MgZnGe₂O₆ [R3] | DFT (PBE) (remark: doubtful: it includes the strain energy of another functional's geometry) | ΔE_f -1.80 eV atom⁻¹
zirconium tantalum silicide ZrTa₃Si₄ [Pmmm] | DFT (PBEsol) | ΔE_f -0.37 eV atom⁻¹
LaSb₂FeO₆ [R3] | SCAN (remark: doubtful: it includes the strain energy of another functional's geometry) | ΔE_f -1.95 eV atom⁻¹
Hf₄CN₃ [C2/m], C2/m-ordered, unlike-pair fraction 38% | DFT (r2SCAN) | ΔE_f -1.84 eV atom⁻¹
zirconium molybdenum nitride ZrMoN₂ [P-3m1] | DFT (PBE) | ΔE_f -0.83 eV atom⁻¹
GeSc2SeTe3 [Imm2] | DFT (PBEsol) | ΔE_f -0.89 eV atom⁻¹
SrHgPBr [Pmm2] | MACE-MPA-0 (machine-learned potential) | ΔE_f -0.93 eV atom⁻¹
Ba3NiV2O9 [P63/mmc] | PBE+U | ΔE_f -2.71 eV atom⁻¹